Within r2SCAN+SOC, a neutral vacancy on the Y sublattice in Ga₄La₃Y (space group P4/mmm, tetragonal) (periodic cell with 32 atoms) is found to have a density of states within about 0.4 eV of the Fermi level of 0.642 states/eV per atom.